Simulation summary

| Crystal | Space group | System | Functional | Remark | Paramagnetic-state electron thermal conductivity at 600 K from dynamical mean-field theory [W/mK] |
|---|---|---|---|---|---|
| SrLaNi2O6 | Fm-3m | double counting: following, bands: r2scan, kelvin: 600 | r²SCAN+DMFT at 600 K | with mostly assumed scattering | 19.1 |
| manganese iron silicide MnFeSi₄ | P4/mmm, #123 | - | r²SCAN+DMFT at 600 K with a fixed double counting | with mostly assumed scattering | 11.7 |
| copper indium oxide Cu₂InO₄ | R3̄m, #166 | double counting: following, bands: r2scan, kelvin: 600 | r²SCAN+DMFT at 600 K | with mostly assumed scattering | 5.0 |
| manganese aluminum silicide Mn₄Al₃Si₅ | P4mm, #99 | double counting: fixed, bands: r2scan, kelvin: 600 | r²SCAN+DMFT at 600 K with a fixed double counting | with mostly assumed scattering | 3.8 |
| orthorhombic CaVO₃ | Pnma, #62 | double counting: following, bands: r2scan, kelvin: 600 | r²SCAN+DMFT at 600 K | with mostly assumed scattering | 13.9 |
| manganese aluminum silicide Mn₃Al₂Si₄ | Cmcm, #63 | double counting: fixed, bands: r2scan, kelvin: 600 | r²SCAN+DMFT at 600 K with a fixed double counting | with mostly assumed scattering | 6.7 |
| intermetallic ScCo₂In | Pmma, #51 | double counting: fixed, bands: r2scan, kelvin: 600 | r²SCAN+DMFT at 600 K with a fixed double counting | with mostly assumed scattering | 20.2 |
| manganese iron silicide MnFe₃Si₄ | R3, #146 | double counting: fixed, bands: r2scan, kelvin: 600 | r²SCAN+DMFT at 600 K with a fixed double counting | with mostly assumed scattering | 4.5 |
| ruthenium vanadium oxide Ru₂VO₆ | P4₂/mnm, #136 | u: 5.3, j: 0.67, double counting: following, bands: r2scan, kelvin: 600 | r²SCAN+DMFT at 600 K with U = 5.3 eV and J = 0.67 eV | with mostly assumed scattering | 8.0 |
| cobalt nickel copper boride Co₆NiCuB₄ | Pm, #6 | double counting: fixed, bands: r2scan, kelvin: 600 | r²SCAN+DMFT at 600 K with a fixed double counting | with mostly assumed scattering | 19.8 |
| lanthanum cobalt germanide LaCoGe | P6̄2m, #189 | u: 5.2, j: 0.65, double counting: fixed, bands: r2scan, kelvin: 600 | r²SCAN+DMFT at 600 K with U = 5.2 eV, J = 0.65 eV and a fixed double counting | with mostly assumed scattering | 9.8 |
| L12 TaCo3 | Pm-3m | double counting: fixed, bands: r2scan, kelvin: 600 | r²SCAN+DMFT at 600 K with a fixed double counting | with mostly assumed scattering | 35.8 |
| BaSrV2O6 | P4/mmm | double counting: following, bands: r2scan, kelvin: 600 | r²SCAN+DMFT at 600 K | with mostly assumed scattering | 14.9 |